Simulation summary

| Crystal | System | Functional | Lowest Wiberg bond order from Cu to the ligand's phenolic O | Highest Wiberg bond order from Cu to the ligand's phenolic O | Wiberg bond order from Cu to hydroxide | Wiberg bond order from Cu to water |
|---|---|---|---|---|---|---|
| [Cu(C6H4O2)(OH)(H2O)]− in water | square planar, doublet, ligand bound by 2 phenolic O; ligand, in any protonation state: catecholate | ωB97M-V/SMD//B3LYP-D4 with no outer waters | 0.24 | 0.27 | 0.29 | 0.14 |